First-principles data

* Zr8Sc4CsN15 [C2/m]: DFT-r2SCAN negative of the reaction energy with solid Cu 0.00 eV per Cu atom, first-step copper uptake by weight of starting material 0.0 %